Compound & System & Theory & Remark & Result \\
\hline
Cu(iPr-amd) adsorbed on Cu(111) & iPr-amd: N,N'-diisopropylacetamidinate & rev-vdW-DF2 & - & shortest bond from adsorbate Cu to surface Cu 2.35 Å; minimum adsorbate–surface N–Cu distance 2.02 Å; d$_{max}$(C-C) within the adsorbate 1.53 Å; d$_{max}$(C-N) within the adsorbate 1.48 Å; Cu–N bond length in the adsorbate 1.89 Å \\
Cu(cyclo[CCH2CH2CHCHCH2CH2CH]) adsorbed on Al-terminated θ-CuAl2(001) & - & rev-vdW-DF2 & the surface itself rearranges & shortest bond from adsorbate Cu to surface Cu 2.35 Å; minimum adsorbate–surface Cu–Al distance 2.53 Å; minimum adsorbate–surface C–Al distance 2.02 Å; d$_{max}$(C-C) within the adsorbate 1.57 Å; d$_{max}$(Cu-C) within the adsorbate 2.13 Å \\